DFT results

With r²SCAN+rVV10, we obtain for SbSe2 (space group P-3m1) a bulk modulus of 32 GPa.
With r2SCAN meta-GGA, we obtain for Sr8NiAu2 (space group C2/m) a bulk modulus of 21 GPa.
With r2SCAN meta-GGA, we obtain for Bi4V2O11 (space group P1) a bulk modulus of 28 GPa.
Calculations on MnIr5Al4 (space group P4/mmm) with r2SCAN meta-GGA yield a bulk modulus of 243 GPa.
With r2SCAN meta-GGA, we obtain for Ti5Sb3P (space group P6_3/mcm) a bulk modulus of 122 GPa.
With r2SCAN meta-GGA, we obtain for Nb5Rh (space group Cmmm) a bulk modulus of 196 GPa.
Calculations on Lu2Si2O7 (space group P43212) with r2SCAN meta-GGA yield a bulk modulus of 171 GPa.
Calculations on Rb2BiMoO4(PO4) (space group Ibca) with r2SCAN meta-GGA yield a bulk modulus of 51 GPa.
Calculations on CaYCuTe2Se (space group Cmcm) with r²SCAN+rVV10 yield a bulk modulus of 52 GPa.
With r2SCAN meta-GGA, we obtain for huntite-type TmAl3(BO3)4 a bulk modulus of 209 GPa.
Calculations on BaSr2CoO5 (space group I4/mcm) with r²SCAN+U yield a bulk modulus of 87 GPa.
Calculations on Mg6RhPd2 (space group P-3m1) with r2SCAN meta-GGA yield a bulk modulus of 75 GPa.
With r2SCAN meta-GGA, we obtain for ordered YAu2Ga0.5Al1.5 (space group P-4m2) a bulk modulus of 112 GPa.
Calculations on Tm2CdS4 (space group Fd-3m) with r2SCAN meta-GGA yield a bulk modulus of 72 GPa.
With r2SCAN meta-GGA, we obtain for FePd5S (space group P4/mmm) a bulk modulus of 163 GPa.
Calculations on FeZr6Cl15 (space group Im-3m) with r²SCAN+rVV10 yield a bulk modulus of 38 GPa.
Calculations on BaInGa3 (space group I4mm) with r2SCAN meta-GGA yield a bulk modulus of 49 GPa.
With r2SCAN meta-GGA, we obtain for Ca2RhC2 (space group P-3m1) a bulk modulus of 78 GPa.
Calculations on Sr2Pd2Bi (space group Immm) with r²SCAN+rVV10 yield a bulk modulus of 60 GPa.
Calculations on SrBi2Se4 (space group Cmcm) with r²SCAN+rVV10 yield a bulk modulus of 54 GPa.
Calculations on Hf3TiP4 (space group P3m1) with r2SCAN meta-GGA yield a bulk modulus of 148 GPa.
With r2SCAN meta-GGA, we obtain for Li4SeO5 (space group C2/c) a bulk modulus of 75 GPa.
Calculations on Y5Si4 (space group P2_1/c) with r2SCAN meta-GGA yield a bulk modulus of 76 GPa.
Calculations on KNaPrNbO5 (space group P4/nmm) with r2SCAN meta-GGA yield a bulk modulus of 82 GPa.